With r²SCAN molecular dynamics, we obtain for one impact of a neutral 8 eV He atom on bare (100) face of W (incidence ⊥ surface, top-layer W 0.46 Å off the incident axis, another W 1.80 Å off it at depth 1.5 Å, slab T = 0 K, depth from the top host atom (+ below, − above)) (remark: one trajectory, not a mean) a gain in potential energy (at 20.2 fs) of 0.65 eV, a gain in potential energy (at 23.7 fs) of 0.35 eV, a gain in potential energy (at 27.2 fs) of 0.17 eV, a gain in potential energy (at 30.6 fs) of 0.12 eV and a gain in potential energy (at 71.2 fs) of 0.36 eV. With r²SCAN molecular dynamics, we obtain for one impact of a neutral 56 eV Ar atom on (0001) graphite surface (normal incidence, aimed 0.1 Å from the center of the widest gap in the top layer, impact parameters 1.32 and 1.36 Å to two top-layer C atoms, slab temperature 0 K, depth measured from the topmost host atom (negative above it)) (remark: the total energy wasn't well conserved; one trajectory, not a mean) a gain in potential energy (at 37.3 fs) of 37.67 eV, a gain in potential energy (at 78.1 fs) of 32.91 eV, a gain in potential energy (at 105.5 fs) of 30.46 eV, a gain in potential energy (at 116.1 fs) of 22.96 eV, a gain in potential energy (at 127 fs) of 22.96 eV and a gain in potential energy (at 148.8 fs) of 17.14 eV. Calculations on the recoil ejection of Br from the surface of Si(100)-(2×1), with one H on each dimer atom, then modified (H replaced by Br: 1.7 per nm²) (kick along the outward normal to the Br atom, which has 1 Br-Si bond to the surface and is outermost, 1.18 nm² cell at 0 K, one trajectory after a recoil of 4.947 eV) with r²SCAN molecular dynamics yield a gain in potential energy (at 16.19 fs) of 0.75 eV, a gain in potential energy (at 33.79 fs) of 1.70 eV, a gain in potential energy (at 53.59 fs) of 2.62 eV, a gain in potential energy (at 77.79 fs) of 3.41 eV and a gain in potential energy (at 110.79 fs) of 3.79 eV. With r²SCAN molecular dynamics, we obtain for the recoil ejection of N from the surface of amorphous Si3N4 bearing fluorine and NH in a rearranged geometry (1.16 nm² slab at 0 K, N launched at 11.16 eV along the outward normal from 1.35 Å below the top atom, 3 bonds to substrate Si, single run) (remark: a learned potential made the glass) a gain in potential energy (at 4.48 fs) of 2.05 eV, a gain in potential energy (at 9.86 fs) of 5.95 eV, a gain in potential energy (at 17.83 fs) of 8.56 eV, a gain in potential energy (at 28.33 fs) of 9.34 eV and a gain in potential energy (at 44.83 fs) of 9.46 eV. Calculations on one impact of a neutral 25 eV Ar atom on Si0.5Ge0.5(100)-(2×1), with one Cl on each dimer atom (incident along the normal, aimed at a point 0.1 Å from the highest atom, which is Cl, on a line that passes 0.10 Å from Cl 2.0 Å above the top and 0.75 Å from Ge at the top, slab at 0 K, depths below the host's highest atom, negative above it) with r²SCAN molecular dynamics (remark: one trajectory, not a mean) yield a gain in potential energy (at 1.2 fs) of -0.01 eV, a gain in potential energy (at 7.1 fs) of 0.07 eV, a gain in potential energy (at 13 fs) of 1.05 eV, a gain in potential energy (at 19.3 fs) of 6.86 eV, a gain in potential energy (at 25.9 fs) of 14.07 eV and a gain in potential energy (at 38.2 fs) of 7.89 eV. With r²SCAN molecular dynamics, we obtain for one impact of a neutral 4 eV Xe atom on bare Pt(111) (incident at 45° from the normal, on a line that passes 0.92 Å from Pt at the top and 1.05 Å from Pt at the top, slab at 0 K, depths below the host's highest atom, negative above it) (remark: one trajectory, not a mean) a gain in potential energy (at 400.1 fs) of 0.79 eV. With r²SCAN molecular dynamics, we obtain for one impact of a neutral 25 eV Ar atom on a-SiO2 surface at a free OH coverage of 1.4 per nm² (incident along the normal, aimed at a point 0.1 Å from the middle of the widest gap between the top atoms, on a line that passes 0.78 Å from O 3.4 Å below the top and 1.48 Å from Si 3.7 Å below the top, slab at 0 K, depths below the host's highest atom, negative above it) (remark: the total energy wasn't well conserved; one trajectory, not a mean; a learned potential made the glass) a gain in potential energy (at 299.3 fs) of 7.52 eV. Calculations on one impact of a neutral 25 eV Ar atom on bare Cu(111) (incident along the normal, aimed at a point 0.1 Å from the middle of the widest gap between the top atoms, on a line that passes 1.36 Å from Cu at the top and 1.47 Å from Cu at the top, slab at 0 K, depths below the host's highest atom, negative above it) with r²SCAN molecular dynamics (remark: one trajectory, not a mean) yield a gain in potential energy (at 36.6 fs) of 13.47 eV, a gain in potential energy (at 78.4 fs) of 11.17 eV, a gain in potential energy (at 106.8 fs) of 13.48 eV, a gain in potential energy (at 129.2 fs) of 14.59 eV, a gain in potential energy (at 149.5 fs) of 12.66 eV and a gain in potential energy (at 169.3 fs) of 10.90 eV. Calculations on the recoil ejection of Cl from the surface of initially bare TiN(100), then modified (N replaced by 3 Cl: 2.8 per nm²) (kick along the outward normal to the Cl atom, which has 2 Cl-Ti bonds to the surface and is outermost, 0.71 nm² cell at 0 K, one trajectory after a recoil of 6.832 eV) with r²SCAN molecular dynamics (remark: the fragment may still share charge with the slab where its flight was stopped) yield a gain in potential energy (at 8.76 fs) of 0.44 eV, a gain in potential energy (at 18.16 fs) of 1.17 eV, a gain in potential energy (at 26.5 fs) of 1.74 eV, a gain in potential energy (at 37.27 fs) of 2.38 eV, a gain in potential energy (at 48.99 fs) of 3.01 eV and a gain in potential energy (at 61.76 fs) of 3.56 eV. With r²SCAN molecular dynamics, we obtain for the recoil ejection of O from the surface of bare wurtzite ZnO(10-10) (single recoil event of 7.07 eV, outermost O knocked outward at 0° to the surface normal, 3 O-Zn bonds to the substrate, 1.34 nm² supercell at 0 K) a gain in potential energy (at 82.11 fs) of 6.04 eV. With r²SCAN molecular dynamics, we obtain for the recoil ejection of O from the surface of bare m-HfO2(-111) surface (1.31 nm² slab at 0 K, O launched at 10.77 eV along the outward normal from 0.46 Å below the top atom, 3 bonds to substrate Hf, single run) a gain in potential energy (at 56.74 fs) of 9.37 eV and a gain in potential energy (at 71.35 fs) of 9.51 eV. Calculations on one impact of a neutral 15 eV Ar atom on single-layer MoS2 nanosheet (normal incidence, aimed 0.1 Å from the center of the widest gap in the top layer, impact parameters 1.73 and 1.87 Å to two top-layer S atoms, slab temperature 0 K, depth measured from the topmost host atom (negative above it)) with r²SCAN molecular dynamics (remark: one trajectory, not a mean) yield a gain in potential energy (at 78.1 fs) of 9.63 eV, a gain in potential energy (at 93.9 fs) of 7.07 eV, a gain in potential energy (at 106.7 fs) of 5.74 eV, a gain in potential energy (at 119.1 fs) of 6.14 eV and a gain in potential energy (at 161.2 fs) of 4.11 eV.